r2SCAN gives Nb7Sb in I4/mmm a formation energy of -0.09 eV/atom.
r2SCAN predicts that Pt3LaLi2 in P6/mmm has a formation energy of -0.88 eV/atom.
r2SCAN+U predicts that CrLaO4 in I41/a has a formation energy of -2.77 eV/atom.
r2SCAN gives AlMn9 in P4/nmm a formation energy of -0.03 eV/atom.
r2SCANh predicts that Mo3Li2S4 in P1 has a formation energy of -1.11 eV/atom.
r2SCAN+U gives LaFe4Au3O12 in Im-3 a formation energy of -1.49 eV/atom.
optB86b-vdW gives VK2SbSe2S3 in P21/m a formation energy of -0.87 eV/atom.
r2SCAN gives Pd3AsS5 in P21/c a formation energy of -0.32 eV/atom.
r2SCAN gives Zn3Ti3C in Fd-3m a formation energy of -0.52 eV/atom.
r2SCAN predicts that Cr3K2S6 in C2/m has a formation energy of -1.16 eV/atom.
r2SCAN+U predicts that MnLi2O2 in Ibca has a formation energy of -2.00 eV/atom.
r2SCAN predicts that Cr4C3N in Pmm2 has a formation energy of -0.11 eV/atom.